barium zinc tin oxide Ba6ZnSnO2 [#38], (0 1 1) surface plane by DFT (r2SCAN) (remark: on the first side of (011), N next to Ba, H to O) -> DFT-r2SCAN energy of side-by-side NH3 dissociation products -0.46 eV
ordered Ga0.25Al0.75As [#215], (1 1 0) surface plane by DFT (r2SCAN) (remark: on (110), N next to Al and Ga, H to As) -> DFT-r2SCAN energy of side-by-side NH3 dissociation products -2.71 eV
Fe3Al3Si2 [P-1], (10-1) surface by DFT (r2SCAN) (remark: on (10−1), N next to Al, H to Fe) -> DFT-r2SCAN energy of side-by-side NH3 dissociation products -1.06 eV
COSc2 [#187], (10-10) surface plane by DFT (r2SCAN) (remark: on the ScC side of (10−10), N next to Sc, H to C) -> DFT-r2SCAN energy of side-by-side NH3 dissociation products -2.82 eV
lithium calcium silicide LiCa2Si3 [#191], (10-11) surface plane by DFT (r2SCAN) (remark: on (10−11), N next to Ca, H to Ca and Si) -> DFT-r2SCAN energy of side-by-side NH3 dissociation products -1.90 eV
thorium gold aluminum silicide ThAu2AlSi [#129], (1 0 3) surface plane by DFT (r2SCAN) (remark: on (103), nearest to Al) -> DFT-r2SCAN energy of side-by-side NH3 dissociation products -2.25 eV
barium lead oxide Ba3PbO [#74], (1 2 1) surface plane by DFT (r2SCAN) (remark: on (121), N next to Ba, H to O) -> DFT-r2SCAN energy of side-by-side NH3 dissociation products -0.80 eV